Computed values

B3LYP gives Ga3AlAs2PSb [Pm] (remark: doubtful: it includes the strain energy of another functional's geometry) an energy of mixing ΔE_mix (reference states: Ga3AlAs3Sb and Ga3AlP3Sb, both in space group R3m) of 0.980 meV/atom.